formula, space group, case, theory, remark, result
CaAuAs, P-6m2, -, PBEsol, -, mean atomic volume 22.2 A^3/atom
Ti2Ta2NbRu5, "P4/mmm, No. 123", "(101) face, 12.0 Å thick layer", PBEsol, -, surface energy σ 3.03 J/m²
Ba5Bi3, P63/mcm, "La substituting for Ba (14-fold site), 1 in 20", r²SCAN, -, a-axis length 10.20 Å; c lattice constant 7.970 Å; average distance from the impurity site to the 14 nearest atoms 3.964 Å; relative variation of the volume per atom -1.337 %
La3NTeSe, "P21/m, No. 11", "(010) face, 6.3 Å thick layer", optB88-vdW, -, density of states within about 0.2 eV of the Fermi energy 0.769 states/eV per atom
Mg2Cd2S3Te, "R3m, No. 160", "(11-20) face, 8.4 Å thick layer", PBEsol, -, E_vac − E_CBM 4.00 eV
In3Ga2P4Sb, "P1, No. 1", "neutral gallium antisite on the indium site (Ga_In) (site 1 of 3), pure-element reservoirs, 40-atom supercell", HSE06, doubtful: it includes the strain energy of another functional's geometry, ΔE_f -0.19 eV
Y3AgCu2, P4/mmm, "(110) surface, 7.4 Å film", PBEsol, -, theoretical band gap 0.00 eV
LuH2Br, "R-3m, No. 166", "atomically thin sheet, 1L", r2SCAN+D3(BJ), -, ionization potential (IP) 4.92 eV